YAlO3 (Imma) by PBEsol0 → calculated band gap 6.70 eV
TaMoS3Se (P3m1, trigonal) by DFT (LDA) (remark: doubtful: it includes the strain energy of another functional's geometry) → formation energy -1.03 eV/atom
BaSn3O4, ultrathin sheet by BLYP+SOC (remark: doubtful) → electron affinity 3.36 eV
InGaSeTe, ultrathin sheet by DFT-PBEsol (remark: doubtful) → ionization energy 5.45 eV
Hf4MoN5 (R-3m, rhombohedral) by DFT-PBEsol → density of states within about 0.2 eV of the Fermi level 0.390 states/eV per atom
Zn4GeSiO8 (I-4, tetragonal) by optB88-vdW → calculated band gap 2.46 eV
PbGeSi2O8 (P3, trigonal) by HSE06@PBE → calculated smallest direct gap 3.776 eV
HfTa2Nb2N5 (I4mm, tetragonal), +1.5% (001) biaxial strain, out-of-plane dimension fixed by DFT-r2SCAN (remark: doubtful) → density of states within about 0.2 eV of the Fermi level 0.358 states/eV per atom
Mn2ZnTe3 (P-3m1, trigonal) by DFT-PBEsol → density of states within about 0.2 eV of the Fermi level 0.495 states/eV per atom, spin polarisation near the Fermi level -0.77 %, largest spin moment on one atom 3.660 μB
Cd3ZnTe4 (Cm, monoclinic), -1.5% equibiaxial strain in (001) by HSE06@PBE → calculated band gap 1.45 eV
CoNiSi4 (R-3m, rhombohedral), -0.5% equibiaxial strain in (10-10) by DFT-PBEsol → lattice constant c 18.39 Å, density 5.061 g/cm³, mean distance to the nearest neighbour 2.285 Å, shortest distance from Co to its first shell of neighbours 2.269 Å, longest distance from Co to its first shell of neighbours 2.299 Å, strain normal to the (10-10) plane 0.424 %
SnGeO4 (I41/a, tetragonal) by DFT-PBEsol → mean electron effective mass 0.16 m_e
thortveitite-type Cd2As2O7 (C2/m) by HSE06@PBE → calculated band gap 3.39 eV
2H-aluminum nitride, +1% strain along [0001], no Poisson relaxation by SevenNet-l3i5+D3(BJ) (machine-learned potential) → energy relative to the unstrained cell 1.138 meV/atom, uniaxial stress, positive in tension 3.495 GPa
AuAsO2 (R-3m, rhombohedral) by DFT-r2SCAN → calculated band gap 0.42 eV
cristobalite-type BAsO4 (I-4), +3% uniaxial strain along [110], other dimensions held by DFT-PBE → calculated smallest direct gap 4.569 eV